According to r2SCAN ΔSCF, a Ga atom (neighbours O at 1.80, 1.84, 1.88 and 1.89 Å; nearest metal Ga at 2.71 Å) in amorphous InGaZnO4 (defect-free, quenched sample 7) (remark: not checked against measurements; a learned potential made the glass) has a Ga 2p core-level shift (CLS) from the mean Ga binding energy in the pristine film of 0.65 eV.

According to r²SCAN, an O atom (bonded to 3 In; 3.48 Å from the defect) at an O vacancy holding one H (charge -1; as H on metal; the missing O was bonded to 4 In; nearest metals In at 2.2 Å, In at 2.2 Å, In at 2.2 Å, In at 2.3 Å and In at 3.6 Å) in amorphous In-Ga-Zn oxide (In:Ga:Zn = 10:1:1) (remark: not checked against measurements; a learned potential made the glass; it may ionize in a larger cell; metals trap two of the electrons, and in HSE06 such forms are almost never as stable as charge +1; without the cell's charged background, about 0.2 eV higher per unit of positive charge; with the core hole its sign may differ) has an initial-state O 1s core-level binding energy shift relative to the O average in the defect-free film of -0.44 eV and an initial-state chemical shift of the O 1s XPS binding energy from the same atom's defect-free value of 0.00 eV.

According to rev-vdW-DF2//r2SCAN+rVV10, the etch step (*O)2Si(OH)2 + HI(g) → (*O)2SiI(OH) + H2O(g) (HI replacing OH) on α-quartz SiO2(0001) with 9.7 geminal silanols per nm² (1.44 nm² cell) (remark: r2SCAN+rVV10 missed its lab check on barriers; a higher saddle may lie on the way; the saddle covers only a later part of the step; the saddle covers only part of the step) has a reverse barrier from the adsorbed products of 0.78 eV.

At the r²SCAN level, the Σ5 (310)[001] symmetric tilt coincidence-site-lattice boundary in CsCl-type IrAl with Ru occupying the Ir site (most stable site, solute coverage of 1 atom per 0.85 nm²) shows a shortest Ru-Al distance from the solute of 2.48 angstrom, a shortest Ru-Ir distance from the solute of 2.95 angstrom, a Bader charge of the Ru solute of -1.95 e and a Voronoi polyhedral volume of the Ru solute atom of 13.2 Å³.

According to r2SCAN ΔSCF, an O atom (neighbours Ga at 1.80 Å (which has 4 O), Ga at 1.86 Å (4 O), Zn at 1.96 Å (4 O); 3.42 Å from the defect) at interstitial H (charge -1; as H on metal; nearest metals Zn at 1.7 Å, Zn at 1.8 Å, Ga at 2.2 Å, Zn at 2.9 Å and Zn at 3.1 Å) in a-InGaZnO (In:Ga:Zn = 1:1:2) (remark: not checked against measurements; a learned potential made the glass; usually not the lowest form at this charge; includes a lasting rearrangement of the glass; without the cell's charged background, about 0.2 eV higher per unit of positive charge) has an O 1s core-level shift (CLS) from the mean O binding energy in the pristine film of 0.35 eV.

According to PBEsol ΔSCF on r2SCAN geometries, F incorporated on the O sublattice in monoclinic HfO2 (charge +1, on the O site with 3 Hf at 2.04 to 2.14 Å, atom: O with 4 Hf at 2.10 to 2.29 Å, 4.2 Å from the defect) (remark: such values missed their lab check) has an O 1s XPS chemical shift vs. the equivalent site in the defect-free crystal of 0.44 eV and an O 1s binding energy minus its site-averaged value in the defect-free lattice of 0.68 eV.

At the r²SCAN level, InAs (F-43m) with Ge on 3.7% of the As sites (6.6×10²⁰ cm⁻³) (periodic array of neutral dopants, at the undoped r2SCAN+rVV10 lattice, no spin-orbit coupling) (remark: the same calculation in HSE06 missed its lab check) shows a computed ΔE_g (undoped host, same hole density, jellium background) of 0.012 eV, an absorption-edge upshift ΔE (undoped host + jellium, same hole concentration p) of 0.442 eV, a m*_opt (undoped host + jellium, same hole concentration) of 0.482 m_0 and an unscreened free-carrier plasma energy of the dopant-free host under p-type jellium doping to the same carrier concentration of 1.37 eV.

At the r²SCAN level, Hf0.5Zr0.5O2 with the monoclinic P21/c structure and 6.25% cationic substitution by Te (no applied stress, one SQS realization with cell contents Hf15Zr15Te2O64) shows a ⟨ε^S⟩, static relative permittivity of 19.9, a lowest principal static κ at fixed strain of 16.9, a middle eigenvalue of the static dielectric tensor at fixed strain of 21.0 and a greatest principal value of the static relative permittivity tensor at zero strain change of 21.7.

According to scalar-relativistic MP2, an isolated neutral C–Ca atom pair (vs. E_cm, classical scattering on the repulsive part of V(r), lowest state found) (remark: not checked against measurements) has a momentum transfer cross-section σ_mt at a collision energy of 100 eV of 1.98 Å², a momentum transfer cross-section σ_mt at a collision energy of 300 eV of 1.12 Å², a momentum transfer cross-section σ_mt at a collision energy of 1000 eV of 0.461 Å² and a momentum transfer cross-section σ_mt at a collision energy of 3000 eV of 0.180 Å².

According to LC-ωPBE-D3(BJ)/SMD//B3LYP-D4, the aqueous cleavage of the Ge-Si bond of Ge(SiH3)(OH)2-SiH3 (a cluster model of SiGe) by F⁻ (6 further explicit waters, etchant at 1 mol/L, direct path with no adduct) (remark: this method missed its lab check; ωB97M-V's barriers for Ge and SiGe are far above those from measured etch rates) has an activation free energy at 25 °C (largest rise from the reactants or any earlier minimum) of 138.2 kJ mol⁻¹ and a log10 of the Eyring rate constant per bond (s⁻¹) at 25 °C and 1 M etchant of -11.4.

According to TASK on r2SCAN geometries, Si3Ge (P-4m2) doped with arsenic to 7.5×10²⁰ cm⁻³ (6.25% of the germanium sites) (long-range-ordered alloy, regularly spaced neutral dopants, constrained to the pristine r2SCAN cell, no SO coupling) (remark: not checked against measurements) has a shift of the valence band maximum on doping, referenced to the host atomic cores of -0.064 eV, a valence-band-edge spectral weight after doping of 99 %, an atom-projected weight of As at the valence band edge E_V of 1.5 %, a CBM energy of the doped crystal relative to the pristine CBM, after alignment at the host cores of -0.141 eV, a spectral weight P_Km(k) of the conduction band edge state of 95 % and an As character of the CBM of 5.1 %.

According to r²SCAN, the interstitial C-C pair in Mo (Im-3m) (108-atom host supercell, solutes separated by 2.45 Å, 3 host atoms adjacent to both, 6 molybdenum atoms around each carbon) (remark: not checked against measurements; the interaction reaches far, so further shells and periodic images may matter) has a pair binding energy (positive when binding is favorable) of -0.638 eV.

According to r²SCAN, a Ga atom (bonded to 4 O; to 5 O without the defect; 2.07 Å from the defect) at an O vacancy (charge +2; the missing O was bonded to 3 Ga; nearest metals Ga at 2.0 Å, Ga at 2.1 Å, Ga at 2.5 Å, In at 3.0 Å and Ga at 3.3 Å) in amorphous ternary oxide containing indium and gallium in a mole ratio of 1 to 5 (remark: not checked against measurements; a learned potential made the glass; without the cell's charged background, about 0.2 eV higher per unit of positive charge; with the core hole its sign may differ) has an initial-state Ga 1s core-level binding energy shift relative to the Ga average in the defect-free film of 0.41 eV and an initial-state chemical shift of the Ga 1s XPS binding energy from the same atom's defect-free value of 0.32 eV.

At the r2SCAN+rVV10//rev-vdW-DF2 level, the reaction Rh(cod)(Cp)* → Rh(cyclo[CCHCHCHCH])(cod)* + H* on Rh(111) precovered with 5.7 NH per nm² (1.57 nm² cell, cod: 1,5-cyclooctadiene) (remark: the same calculation in rev-vdW-DF2 missed its lab check on clean surfaces' barriers; the slab's lower magnetic state isn't used; it binds differently on the clean surface) shows a change in transition-state energy from the clean surface, with both energies relative to the gas of 0.87 eV.

At the r2SCAN+rVV10 level, the reaction Si-F + H2O → Si-OH + HF of one molecule with one Si-F bond in FSG (SiOF) with 7 at.% F (modeled as Si36F8O68) (at one 1.58 Å bond picked for a low product, with the attacked Si bonded to 1 F and 3 O, and the leaving F to 1 Si, in the product) (remark: the glass is a bond-switching model) shows an attacked-Si Bader charge of 3.26 e and a Bader charge of the molecule-derived O of -1.46 e.

At the HSEsol level, Zn on Ge's site in rutile GeO2 (P42/mnm) (in its lowest form at each charge) (remark: the supercell may bias an open shell's anisotropy; not checked against measurements) shows an algebraically smallest eigenvalue of P_ij, the elastic dipole tensor, in the 0 charge state (positive if the crystal expands) of 8.7 eV, a middle principal value of the elastic dipole tensor P_ij at q = 0 (positive = expands the crystal) of 14.1 eV and a P_1 in the 0 charge state (elastic dipole principal values ordered P_1 ≥ P_2 ≥ P_3, positive for dilatation of the crystal) of 16.0 eV.